r2SCAN+U+rVV10 predicts that VK₂I₅ [C2] has a hole mass (at 9° from the normal to the bc plane) of 3.5 m_e, a hole mass (at 9° from c) of 13 m_e and a hole mass (along b) of 29 m_e.